Computed values

WRuSi (P31m), Ge substitutional on Si (3-fold site), 1 of 9 replaced by PBE (remark: doubtful: it includes the strain energy of another functional's geometry) => substitution energy 1.15 eV
TaNbC2 (P-6m2), W substitutional on Ta, 1 of 8 replaced by PET-OMAD-S (machine-learned potential) => substitution energy 1.24 eV
AlB2P3 (Cmc21), Ge substituting for Al, 1 in 12 by PBE => substitution energy 1.59 eV
cubic zirconium nitride, O substitutional on N, 1 of 27 replaced by PBE (remark: doubtful: it includes the strain energy of another functional's geometry) => substitution energy -1.07 eV
LiPd2Tl (I4/mmm), In substitutional on Tl, 1 of 8 replaced by PBE => substitution energy -0.82 eV
Ge3Si (P-6m2), P substitutional on Ge (site 1 of 3), 1 of 24 replaced by AM05 => substitution energy 0.27 eV
gamma-CuTi-type ZrAg, Pd substitutional on Ag, 1 of 16 replaced by PET-OMAD-S (machine-learned potential) => substitution energy -0.98 eV
PdTa2S3Se3, Bi substitutional on Se (site 1 of 3) in a sheet, 1 of 9 replaced by PET-MAD-S 1.6 (machine-learned potential) => substitution energy 1.42 eV
6H-silicon carbide, As substitutional on C (site 1 of 3), 1 of 24 replaced by PBEsol => substitution energy 3.80 eV
SnPtS2Se2 (P3m1), Nb substitutional on Sn, 1 of 4 replaced by PET-OMat-S+D3(BJ) (machine-learned potential) => substitution energy -0.93 eV
Cu2NF (P-4m2), O substitutional on N, 1 of 8 replaced by PBE (remark: doubtful: it includes the strain energy of another functional's geometry) => substitution energy -2.12 eV
CdSnS3 (R-3), Tl substitutional on Cd, 1 of 6 replaced by PBEsol+D3(BJ) (remark: doubtful: it includes the strain energy of another functional's geometry) => substitution energy 1.16 eV
chalcopyrite zinc germanium arsenide, Se substitutional on As, 1 of 16 replaced by PBEsol (remark: doubtful: it includes the strain energy of another functional's geometry) => substitution energy 0.10 eV
AlAsN2O (Cc), Hg substituting for Al, 1 in 6 by PET-OMat-S (machine-learned potential) => substitution energy 7.11 eV
LiZnPS4 (I-4), Sn substituting for P, 1 in 5 by r²SCAN (remark: doubtful) => substitution energy 1.50 eV
HfZr3O8 (I-42m), F substitutional on O (next to 1 Hf and 1 Zr), 1 of 16 replaced by r²SCAN (remark: doubtful: it includes the strain energy of another functional's geometry) => substitution energy 0.97 eV
Ge3Si3N8 (C2), Al substitutional on Ge (site 1 of 2), 1 of 6 replaced by MACE-MPA-0 (machine-learned potential) => substitution energy -1.94 eV
Ga2AlP2As (P3m1), Si substituting for Al, 1 in 4 by r²SCAN (remark: doubtful) => substitution energy 2.01 eV
Tl3AsS3 (R3m), Se substitutional on As, 1 of 4 replaced by PBEsol => substitution energy 1.32 eV
MoSSe (P3m1), Sb substitutional on Mo (site 1 of 4), 1 of 12 replaced by PBE+D3(BJ) => substitution energy 4.73 eV
gallium nitride (GaN), Pb substitutional on Ga, 1 of 18 replaced by LDA (remark: doubtful: it includes the strain energy of another functional's geometry) => substitution energy 4.15 eV
LaY4N5 (R-3m), Se substitutional on N (site 2 of 3), 1 of 15 replaced by MACE-MPA-0 (machine-learned potential) => substitution energy 0.61 eV
SnMoS4 (P-6m2), Cu substituting for Sn, 1 in 4 by PET-OMat-S+D3(BJ) (machine-learned potential) => substitution energy 1.01 eV
HfSnSi2O8 (I-4m2), Sb substitutional on Sn, 1 of 4 replaced by PBE => substitution energy 1.58 eV